monoclinic Sr₇Ta₂O₁₂ (strontium tantalum oxide) (P2/c, #13) was studied in r²SCANh, where its calculated bandgap equals 5.2 eV.
an orthorhombic SrCa(CO₃)₂(101) slab (Pmc2₁, #26) was studied in r2SCAN meta-GGA, where its E_surf equals 0.8 J/m^2.
Within HSE06, as a correction to r²SCAN, a triclinic Lu₄Sc₄GaAl₇O₂₄(110) slab (P1̄, #2) is found to have an electron affinity χ calculated with HSE06 of 1.31 eV and an ionisation energy calculated with HSE06 of 8.12 eV.
Within r2SCAN meta-GGA, the (101̄7) surface of rhombohedral Pt₄CdGa₄Si₃ (platinum cadmium gallium silicide) (R3m, #160) is found to have an E_surf of 1.0 J/m^2.
hexagonal AlF₃ (aluminum fluoride) (P6/mmm, #191) was studied in r2SCAN meta-GGA, where its formation energy equals -3.9 eV per atom. Experiment gives AlF3 (trigonal, R-3c) a formation enthalpy of -1510 kJ/mol (298.15 K).
Within r2SCAN meta-GGA, Ti3Co2Au3 (P4/mmm) is found to have a mass per unit volume of 11.59 g cm⁻³, an E_compound − E_competing phases of 109 meV per atom, a cohesive energy Ec of 4.54 eV per atom and a DOS at the Fermi level of 0.53 per eV per atom.
Interstitial H in perovskite YGaO3 (Pnma) was studied in the study of a defect in HSE06 (on r²SCAN+rVV10's structures), where its HSE06 donor level of Hi below the conduction band minimum equals 1.11 eV, its HSE06 defect acceptor level above the VBM equals 4.81 eV and its deepest defect transition level measured from the nearer of the VBM and CBM (HSE06) equals 1.11 eV.
monoclinic CuGaBPO₆ (Cc, #9) was studied in HSE06 hybrid DFT, where its calculated min. direct gap equals 3.71 eV, its calculated band gap with SOC equals 3.71 eV, its mass per unit volume equals 3.00 g cm⁻³ and its E_compound − E_competing phases equals 69 meV per atom.
Within r²SCAN+rVV10, monoclinic Cu₂GeS₃ is found to have a rigidity modulus of 37 GPa and a Young's modulus of 97 GPa.
tetragonal intermetallic YNbMoAl₄ (I4̄m2, #119) was studied in r2SCAN meta-GGA, where its magnetization M equals 0.0 μ_B/atom.
Within G0W0 with spin-orbit coupling, rhombohedral Bi₆SeO₁₂ (R3̄, #148) is found to have a calculated bandgap of 3.2 eV.
Within r2SCAN meta-GGA, triclinic Ba₇Ca₈Ni(O₂)₁₆ (P1, #1) is found to have a magnetization M of 0.0 μ_B/atom.
a cubic intermetallic LiFe₃Rh₄(100) slab (Im3̄m, #229) was studied in r2SCAN meta-GGA, where its E_surf equals 2.3 J/m^2.
Within DFT (PBEsol), Mg(NO3)2 (Pa-3) is found to have a bulk elastic modulus of 39 GPa.
Within HSE06 hybrid DFT, monoclinic TlBa₂ReO₆ (thallium barium rhenium oxide) (P2₁/c, #14) is found to have a calculated bandgap of 2.5 eV.
Within r²SCAN+rVV10, orthorhombic K₂PtTe₂ (potassium platinum telluride) (Immm, #71) is found to have a mass per unit volume of 5.53 g cm⁻³, an E_compound − E_competing phases of -48 meV per atom and a cohesive energy Ec of 3.53 eV per atom.
orthorhombic Sr₃AcO₃N (Immm, #71) was studied in PBE0, where its mean atomic volume equals 18 A^3/atom.
Within r2SCAN meta-GGA, a cubic intermetallic Mn₃Ni₈Ga₅(110) slab (Pm3̄m, #221) (slab: large) is found to have a H adsorption energy (r2SCAN) of -0.79 eV.
Within r²SCAN (on a learned potential's structures, which DFT didn't relax again where its forces were small, with any size correction from that potential's own relaxations), BaW6O12 (R-3) (ion: O, by: vacancy, directions: 1) (remark: here with no correction for the supercell's size) is found to have an activation energy for oxygen migration by the vacancy mechanism along the most favourable path of 1.97 eV.
orthorhombic CaLu₂Rh₂GeSi₂ (Cmc2₁, #36) was studied in r2SCAN meta-GGA, where its magnetization M equals 0.0 μ_B/atom.
Within r²SCAN+rVV10, the (10-10) surface of InN (P63mc) is found to have an electron work function of 4.5 eV.
orthorhombic LiWP (lithium tungsten phosphide) (Pmmn, #59) was studied in r2SCAN meta-GGA, where its formation energy equals -0.5 eV per atom.
rhombohedral Th₂BCl₂ (R3̄m, #166) was studied in r²SCAN+rVV10, where its bulk elastic modulus equals 39 GPa.
Within r2SCAN meta-GGA, tetragonal Ni₆GaSi (nickel gallium silicide) (P4/mmm, #123) is found to have a mean atomic volume of 11 A^3/atom.
cubic Rb₃NbO₄ (rubidium niobium oxide) (P2₁3, #198) was studied in HSE06 hybrid DFT, where its magnetization M equals 0.0 μ_B/atom.
tetragonal LiTiSiO₄ (P4₁22, #91) was studied in HSE06 hybrid DFT, where its magnetization M equals 0.0 μ_B/atom.
Within r2SCAN meta-GGA, monoclinic Cu₅In₂Al₃O₁₀ (copper indium aluminum oxide) (C2/m, #12) is found to have a magnetization M of 0.0 μ_B/atom.
Within r²SCAN+rVV10, orthorhombic GaSbO₄ (Pnc2, #30) is found to have a mass per unit volume of 6.73 g cm⁻³, an E_compound − E_competing phases of 20 meV per atom and a cohesive energy Ec of 4.72 eV per atom. As measured, GaSbO4 (tetragonal, P42/mnm) has a density of 6.57 g/cm³.
Within r2SCAN meta-GGA, Zr8Al (I4/mmm) is found to have a bulk elastic modulus of 94 GPa.
Within r2SCAN meta-GGA, W3TcC4 (P-6m2) is found to have a formation energy of -0.1 eV per atom.
monoclinic ordered Ge₀.₂₅Si₀.₇₅O₂ (Cc, #9) was studied in r2SCAN meta-GGA, where its mass per unit volume equals 3.33 g cm⁻³, its E_compound − E_competing phases equals 40 meV per atom and its cohesive energy Ec equals 6.03 eV per atom.
rhombohedral MgZn₉In₂Te₁₂ (magnesium zinc indium telluride) (R3m, #160) was studied in r2SCAN meta-GGA, where its rigidity modulus equals 21 GPa and its Young's modulus equals 53 GPa.